{"compound": "tetragonal Sr₂Ag₂NiO₂Se₂(100)", "space_group": "No. 139", "system": "t_film = 7.9 Å", "method": "r2SCAN", "surface formation energy [J/m²]": 0.94}